* Li/SiGe (001) metal-semiconductor junction: r²SCAN with HSE06 band edges n-type SBH 0.189 eV, p-type SBH 0.845 eV
* a-Si₀.₇Y₀.₃O₁.₈₅/GaN stack: r²SCAN with hybrid band edges (remark: a learned potential made the glass; this method failed a lab check: barrier for electrons) barrier height for electrons going from GaN to Si₀.₇Y₀.₃O₁.₈₅ 3.25 eV
* baddeleyite-structured HfO₂ (1̄11) with a Bi (0001) overlayer: r²SCAN+rVV10 with HSE06 band edges n-type SBH 2.03 eV
* Fm-3m ScAs(100) on Fdd2 TiP2S6(100): r²SCAN+rVV10 with HSE06 band edges (remark: this method failed a lab check: a barrier's change between two metals on one substrate) n-type SBH 0.497 eV, p-type SBH 1.83 eV